Calculated properties

compound, space group, system, functional, remark, result
a-InGaZnO4 (cooling rate 3 K/ps), -, "24 In atoms, no defects, quench #1", r2SCAN, "such values missed their lab check, which had only other elements; a learned potential made the glass", mean size of the quadrupole coupling C_Q of ¹¹⁵In (over all) 206 MHz; mean size of the quadrupole coupling C_Q of ¹¹⁵In (over the 11 bonded to 5 O) 235 MHz; mean size of the quadrupole coupling C_Q of ¹¹⁵In (over the 12 bonded to 6 O) 180 MHz
amorphous In-Ga-Zn oxide (In:Ga:Zn = 1:3:2), -, "O atom (bonded to 1 In, 1 Ga and 2 Zn; 2.52 Å from the defect) at an O vacancy holding one H (charge -1; as H on metal; the missing O was bonded to 1 In and 2 Ga; nearest metals Ga at 1.5 Å, Ga at 1.7 Å, In at 2.7 Å, Zn at 3.1 Å and In at 3.5 Å)", r2SCAN, "such values missed their lab check; a learned potential made the glass; metals trap two of the electrons, and in HSE06 such forms are almost never as stable as charge +1; the sign means little, as η is near 1", quadrupole coupling C_Q of ¹⁷O 2.52 MHz; field-gradient asymmetry η 0.96
gas-phase reaction La(iPr)3 → LaH(iPr)2 + propene, -, -, ωB97M(2)//PBE0-D3(BJ), not checked against measurements; the saddle lies below the separated products, activation enthalpy at 298 K (one step) 65.0 kJ/mol
the reaction Ir(CH2CHCH2)2(CH2CHCH)* → Ir(CH2CHCH2)2* + CH2CHCH* on Al/Ir-terminated IrAl(110), -, -, harmonic transition-state theory on optB88-vdW//rev-vdW-DF2, the same calculation in rev-vdW-DF2 missed its lab check on barriers, log10 of the forward rate constant in s⁻¹ (200 °C) 8.2; log10 of the forward rate constant in s⁻¹ (300 °C) 9.1; log10 of the forward rate constant in s⁻¹ (400 °C) 9.7
"bare NiSi(010), in the setting Pnma, whose b is the shortest axis", -, "reaction [C4H9S]* + HfCl4 → Cl* + [C4H9S]HfCl3* at a full inhibitor layer of butanethiol (bound by BuSH → C4H9S* + H*; 4.4 per nm²), 1.13 nm² cell", rev-vdW-DF2//r2SCAN+rVV10, not checked against measurements; the slab has a lower form, transition-state energy (relative to the separated reactants) 0.18 eV; activation barrier (from the adsorbed state) 0.73 eV
gaseous Ga(OEt)3, -, name: triethoxogallium, binary-encounter-Bethe (BEB) theory on Hartree-Fock orbitals with an ωB97M-V threshold, not checked against measurements, total electron-impact ionization cross section at 10 eV 0.00533 Å²; total electron-impact ionization cross section at 12 eV 0.394 Å²; total electron-impact ionization cross section at 15 eV 1.90 Å²; total electron-impact ionization cross section at 20 eV 6.36 Å²; total electron-impact ionization cross section at 30 eV 13.7 Å²; total electron-impact ionization cross section at 50 eV 20.6 Å²
"BF2-OSi(OH)3 + HF2⁻ reaction in water (B–O cleavage, borosilicate glass cluster model)", -, "3 additional explicit water molecules, 1 M etchant, associative mechanism", r2SCAN-D4/SMD//B3LYP-D4, "this method missed its lab check; no saddle was found, so a constrained structure stands in for it", "Gibbs energy of the first transition state relative to the separated reactants (B-F forms and H transfer, 25 °C) -2.0 kJ/mol; Gibbs energy of the second transition state relative to the separated reactants (B-O breaks and 2 H transfers, 25 °C) 34.4 kJ/mol"
Al_2 cluster on the clean InP(110) surface, -, "best structure from the search, no reaction with the substrate", rev-vdW-DF2, the same calculation in r2SCAN+rVV10 missed its lab check; may include a change of the surface itself; the flat form isn't level, binding energy per atom against isolated adatoms (positive if bound) 0.10 eV; energy to detach one atom as an isolated adatom 0.20 eV
Mo self-diffusion along the coincidence interface of Mo(001) with TiN(001), -, "matched at 8:9 surface cells, rotated by 45°, TiN strained by -0.7% and -0.7%", RPBE, the same calculation in r2SCAN missed its lab check; an idealized interface, formation energy of the Mo vacancy 0.38 eV; formation energy of the Mo self-interstitial 1.73 eV
free-standing (110) slab of monoclinic (P21/c) HfO2 with 7 cation layers, -, unpassivated, r2SCAN+rVV10, not checked against measurements, effective coordination number in cation layer 1 (counted from the face with the higher vacuum level) 4.5; effective coordination number in cation layer 2 (counted from the face with the higher vacuum level) 6.6; effective coordination number in cation layer 3 (counted from the face with the higher vacuum level) 6.7; effective coordination number in cation layer 4 (counted from the face with the higher vacuum level) 6.7; effective coordination number in cation layer 5 (counted from the face with the higher vacuum level) 6.8; effective coordination number in cation layer 6 (counted from the face with the higher vacuum level) 6.5
gaseous AlCl2(OiPr), -, name: dichloro(isopropoxo)aluminium, ωB97M-V//ωB97X-D3(BJ), -, change in the cation's energy on relaxing from the neutral's geometry -0.79 eV
"dissociative electron ionization of gaseous Sr(allyl) to the allyl cation, a neutral strontium atom and 2 electrons", -, -, CCSD(T)//ωB97X-D3(BJ), not checked against measurements, thermochemical threshold energy at 0 K 9.59 eV
aqueous Ge–O bond hydrolysis in the SiGe oxide cluster model Ge(OH)2F-OSiH3, -, associative reaction in pure water with 3 more waters included explicitly, ωB97M-V/SMD//B3LYP-D4, this method missed its lab check, Gibbs energy of the product complex relative to the separated reactants (25 °C) 16.3 kJ/mol
amorphous hydrogenated silicon carbide (a-SiC:H) containing 42 at.% hydrogen (Si40C44H60 model), -, "reaction Si-Si + H2 → Si-H + H-Si of one molecule with one Si-Si bond, averaged over 3 representative bonds", r2SCAN+rVV10, this method missed its lab check on reaction energies; the glass is a bond-switching model, "reaction energy (from the free gas and the empty glass, negative if favourable) 0.68 eV"
"TiN(111) capped by 1 ML O in the next-layer N positions, with one in three O bearing H", -, "bis(cyclopentadienyl)ruthenium adsorbed, surface cell area 0.93 nm²", transition-state theory on optB88-vdW//r2SCAN+rVV10, not checked against measurements, Arrhenius activation energy of molecular desorption (250 °C) 0.90 eV; log10 of the rate constant of molecular desorption in s⁻¹ (150 °C) 5.9; log10 of the rate constant of molecular desorption in s⁻¹ (250 °C) 8.0; log10 of the rate constant of molecular desorption in s⁻¹ (350 °C) 9.3; log10 of the rate constant of molecular desorption in s⁻¹ (450 °C) 10.3
the reaction SiH3OH* → SiH2OH* + H* on Si-terminated Mo5Si3(110), -, -, harmonic transition-state theory on RPBE//rev-vdW-DF2, "only an estimate, as no saddle converged", "log10 of the forward rate constant in s⁻¹ (200 °C) 9.6; log10 of the forward rate constant in s⁻¹ (300 °C) 10.2; log10 of the forward rate constant in s⁻¹ (400 °C) 10.6; log10 of the backward rate constant in s⁻¹ (300 °C, per site at unit coverages) 4.5; log10 of the reaction probability per collision from the gas (300 °C) -1.1"
"hydroxylated monoclinic ZrO2(-111), with 4.5 bridging OH per nm²", -, "surface Zr atom (bonded to 6 O, and to O of the adsorbate; 1.7 Å below the adsorbate-free surface's top heavy atom) beside intact adsorbed EtOH, coverage 0.75 per nm²", HSE06 ΔSCF on r2SCAN+rVV10 geometries, "its lab check passed, but had no case like this; a bond of the surface opens; less sure for a transition metal in a compound", core-level Zr 3d5/2 binding-energy shift (relative to the substrate's own line) 0.06 eV
bare Mo(110), -, "ordered monolayer of the amine C12H27N (R-NH2 → RNH2*, R = dodecyl), 4.77 molecules per nm², 1 per cell", rev-vdW-DF2, not checked against measurements, "reaction energy per molecule (from the uncoated surface and the gas, negative if favourable) -1.94 eV; reaction energy per area (from the uncoated surface and the gas, negative if favourable) -9.3 eV/nm²; work function of the uncoated surface 4.83 eV"
the gas-phase dissociative ionization e⁻ + HfOI → HfI + O⁺ + 2 e⁻, -, -, ωB97M-V//ωB97X-D3(BJ), not checked against measurements, thermochemical threshold energy at 0 K 21.26 eV
RuO4 adsorbed on bare Ir(111), -, "coverage 0.98 per nm², intact", r2SCAN+rVV10, "at best metastable, as a reacted form is lower in r2SCAN+rVV10", net Bader charge on the adsorbate -1.19 e; work function change on adsorption 0.46 eV
RuCp2 adsorbed on bare Co(0001), -, "molecular adsorption, coverage 1.19 nm⁻²", r2SCAN+rVV10, "this method missed its lab check; at best metastable, as a reacted form is lower in r2SCAN+rVV10", adsorption energy (negative if bound) -0.85 eV
a-Al2O3 slab with 7.2 surface OH per nm², -, "reaction O-H* + BCl3 → O-BCl2* + HCl, supercell area 1.11 nm², p_gas = 10 Pa", transition-state theory on HSE06-D3(BJ)//r2SCAN+rVV10, r2SCAN+rVV10 missed its lab check on sticking probabilities; a lower path may exist; includes a surface proton's move; one patch of a glass that a learned potential made; other bonds change too; the saddle may be that of another motion; the slab has a lower form; with estimated vibrations, Arrhenius activation energy of the reaction from the adsorbed state (250 °C) 0.66 eV; log10 of the rate constant of the reaction from the adsorbed state in s⁻¹ (250 °C) 7.1
gaseous SiHClI2, -, name: chlorodiiodosilane, ωB97X-D3(BJ), -, Hirshfeld charge on the Si atom 0.24 e; Hirshfeld charge on the H atom -0.05 e; Hirshfeld charge on the Cl atom -0.10 e; Hirshfeld charge on each I atom -0.05 e
W5Si3, I4/mcm, -, LAK, not checked against measurements, Fermi surface area summed over both spins 19.3 Å⁻²; mean Fermi velocity 4.48 ×10⁵ m/s; density of states at the Fermi level 0.428 states/(eV atom)